Computed values

compound	symmetry	case	theory	remark	result
Nb diffusion along the Σ7 (21-30)[0001] symmetric tilt grain boundary in hcp Ru	-	-	DFT-r2SCAN	this method missed its lab check	migration energy of the Nb–vacancy pair on Ru sites along [0001] 2.30 eV; migration energy of the Nb–vacancy pair on Ru sites along [4-510] 2.93 eV
organosilica glass (SiCOH) with Si:CH3 = 3:1 (model composition Si<sub>30</sub>C<sub>10</sub>O<sub>55</sub>H<sub>30</sub>)	-	reaction Si-CH3 + HBr → Si-Br + CH4 of one molecule with one Si-CH3 bond, single typical site: bond length 1.83 Å, Si under attack with 3 O and 1 C neighbors, departing C with 3 H and 1 Si neighbors and angles to the bond of 110°, 110° and 112°	r2SCAN on r2SCAN+rVV10 geometries	not checked against measurements; the glass is a bond-switching model	energy of the pre-reaction complex relative to the gas-phase molecule and the bare glass 0.35 eV
α-cristobalite SiO2(101) with 4.9 single silanols per nm²	-	reaction O-ZnCl* + Sb(SiMe3)3 → O-Zn(Sb(SiMe3)2)* + SiMe3Cl (ligand swap with a co-reactant; following O-H* + ZnCl2 → O-ZnCl* + HCl; the grafted Zn is bonded to one O and one OH of the surface), 1.63 nm² cell	HSE06-D3(BJ)//r2SCAN+rVV10	not checked against measurements	precursor-state adsorption energy before reaction (negative = bound) -1.72 eV; reaction energy ΔE, separated reactants → separated products -0.62 eV; reaction energy at the most stable site found, from separated reactants to separated products -0.76 eV; reaction energy excluding product desorption (separated reactants to adsorbed products) -1.31 eV; product desorption energy 0.69 eV
VC	Fm-3m	B migration by the interstitial mechanism	r2SCAN+rVV10 + harmonic transition-state theory on rescaled r2SCAN geometries and vibrations	not checked against measurements; run without spin, though r2SCAN would give the crystal moments; most of the impurity would be trapped at vacancies, so a measured diffusivity would be lower	log10 diffusivity (m²/s, T = 100 °C) -37.4; log10 diffusivity (m²/s, T = 400 °C) -23.6; log10 diffusivity (m²/s, T = 800 °C) -17.2; Arrhenius activation energy E<sub>a</sub> of diffusion at 400 °C 2.30 eV; common logarithm of the diffusion frequency factor D₀ in m²/s at 400 °C -6.4
wurtzite beryllium monoxide	-	O-site vacancy (V<sub>O</sub>), spin-polarized, total moment 0 μB at charge state -2 and 1 μB at charge state -3	DFT-r2SCAN	a lower electronic state was found; one charge is never the lowest (negative U); one vibration describes it poorly; such barriers missed their lab check, and real ones can be far lower	classical electron capture barrier at charge -2 from the configuration coordinate diagram 0.22 eV; non-radiative electron-capture barrier by Marcus theory, starting from charge state -2 0.22 eV
4H-carborundum	-	Al–F defect pair (Al<sub>Si</sub>–F<sub>i</sub>), 4H polytype, charge -1, spin 1/2, on the hexagonal site of Si, about C1 symmetry, nucleus: Si with 4 C at 1.83 to 1.89 Å, 1.83 Å from the atom with the most spin, mean of 2 alike	r2SCAN on HSE06 geometries	this charge is never the stable one; the isotropic part lacks core polarization	Fermi-contact hyperfine coupling a for silicon-29 28.3 MHz; axial spin-dipolar term b of the ²⁹Si A-tensor (A∥ = a<sub>iso</sub> + 2b) -1.11 MHz
Ga2O3	R-3c	corundum-type structure, in tension along [2-1-10], other stresses relaxed	DFT-r2SCAN	-	transverse strain ε<sub>⊥</sub> orthogonal to [01-10] and the load under an applied tensile strain of 1% -0.2 %; transverse strain ε<sub>⊥</sub> orthogonal to [01-10] and the load under an applied tensile strain of 2.5% -0.5 %; transverse strain ε<sub>⊥</sub> orthogonal to [01-10] and the load under an applied tensile strain of 5% -1.0 %; transverse strain ε<sub>⊥</sub> orthogonal to [01-10] and the load under an applied tensile strain of 7.5% -1.4 %; transverse strain ε<sub>⊥</sub> orthogonal to [01-10] and the load under an applied tensile strain of 10% -1.9 %
rearranged form of fluorinated wurtzite ZnO(10-10), with F	-	recoil ejection of ZnF from the surface, kick along the outward normal to the group ZnF as a whole with ligands that it shared with its neighbours, which has 3 Zn-F, 1 Zn-O and 1 F-Zn bonds to the surface and whose Zn lies 1.34 Å below the highest atom, 1.34 nm² cell at 0 K	DFT-r2SCAN	-	average net atomic charge (Bader) per F atom bonded to it before the recoil is applied -0.77 e; average net atomic charge (Bader) per O atom bonded to it before the recoil is applied -1.24 e; average net atomic charge (Bader) per Zn atom bonded to it before the recoil is applied 1.41 e
wurtzite GaN	P63mc	interstitial F next to interstitial H, net spin 0 μB at charge +2 and 1 μB at charge +1	DD-r2SCAN	the same atoms are lower as another defect; it has rearranged away from the named sites	(+/2+) charge transition level above the VBM 1.46 eV; (+/2+) charge transition level below the CBM 2.23 eV
H-terminated Si(110) (apart from the reaction site)	-	band of the bend of SiH bonded to three Si (4 modes per cell) at the reacting site after the step AsH3(g) → AsH2* + H* (at two bonded surface atoms (bare Ge and bare Ge)), supercell cross-section 1.3 nm²	r2SCAN+rVV10	not checked against measurements; the product may have lower forms	IR band intensity per simulation cell (electric field along the surface normal) 1.2 km/mol
the reaction W(CH3)6* → W(CH2)(CH3)5* + H* on Si-terminated tetragonal WSi2(112) precovered with 4.8 I per nm²	-	1.24 nm² cell	harmonic transition-state theory on RPBE//rev-vdW-DF2	the surface itself rearranges; the layer rearranges into a higher form than its reference, and a lower one may exist; a lower path, on which other bonds change too, may exist; only an estimate, as no saddle converged; may be too fast, as any rise to the separated fragments isn't counted; the reactant is unbound in this method, so this means little	log10 of the rate constant of the forward reaction in s⁻¹ at 200 °C -28.8; log10 of the rate constant of the forward reaction in s⁻¹ at 300 °C -21.7; log10 of the rate constant of the forward reaction in s⁻¹ at 400 °C -16.7
the reaction CH3CH2I* → C2H5* + I* on Mo(110) precovered with 2.3 acac per nm²	-	1.75 nm² cell, acac: acetylacetonate	r2SCAN+rVV10//rev-vdW-DF2	not checked against measurements; the layer rearranges into a higher form than its reference, and a lower one may exist; the layer has a lower arrangement that the search missed	reaction energy relative to isolated adsorbed species, without coadsorbate interactions -2.40 eV
vitreous GeSe<sub>2</sub>	-	one HCl molecule	rev-vdW-DF2 on r2SCAN+rVV10 geometries	not checked against measurements; a learned potential made the glass; in some cells the gas only turns or shifts at the saddle, or the barrier is only a lower bound for its path, or a lower path may be missing, or counted from a lower form of the glass, or the top is approximate, as no saddle converged, or one of the path's saddles is unconfirmed, so the barrier may be too low	median diffusion barrier over 5 cells (highest point on the lowest-barrier path through the glass, relative to the lowest-energy site) 0.92 eV
amorphous Al2O3 on amorphous InGaZnO4	-	added N atom (bonded to 1 Ga at 1.93 Å, 1 Al at 1.95 Å and 2 In at 2.14 to 2.29 Å; 0.6 Å into the amorphous InGaZnO4 from the interface) at an O vacancy with 2 N in place of 2 O beside it (charge 0; 0.6 Å into the amorphous InGaZnO4 from the interface) in a stack	PBEsol ΔSCF on HSE06 geometries	atoms' shifts narrowly missed their lab check; one small model of the interface; includes a wider rearrangement of the stack	N 1s BE vs. amorphous InGaZnO<sub>4</sub> VBM (calibrated to one measured line) 394.99 eV
amorphous In-Zn oxide (In:Zn = 5:1)	-	In atom (bonded to 6 O; 3.82 Å from the defect) (the lower in shift of 2 such) at an O vacancy (charge 0; the missing O was bonded to 3 In; nearest metals In at 2.3 Å, In at 2.3 Å, In at 2.4 Å, In at 2.8 Å and In at 3.2 Å)	DFT-r2SCAN	not checked against measurements; a learned potential made the glass; with the core hole its sign may differ	In 1s binding energy shift in the initial-state approximation, relative to the In mean in the pristine film -0.10 eV; defect-induced initial-state shift in the In 1s binding energy of the same atom -0.13 eV
reaction TiBr<sub>4</sub>* → TiBr<sub>3</sub>* + Br* on Al-terminated Al<sub>3</sub>Ti(110) precovered with 5.7 C<sub>2</sub>H<sub>5</sub> per nm²	-	cell cross-section 1.4 nm^2	r2SCAN+rVV10//rev-vdW-DF2	the same calculation in rev-vdW-DF2 missed its lab check on clean surfaces' barriers; the barrier may be too high, as the path starts above the reactants' lowest state; the program warned about an electronic state; the layer rearranges into a higher form than its reference, and a lower one may exist; only an estimate, as no saddle converged	forward barrier E<sub>a</sub>,fwd, referenced to the adsorbed reactant 0.83 eV; transition-state energy relative to the gas-phase reactant 0.41 eV